formula, space group, system, theory, Ag displacement from the ideal lattice site [Å]
alpha-Al2O3, R-3c, "Ag on Al's site, charge -2, Ag relaxed off the site", r2SCAN meta-GGA, 0.52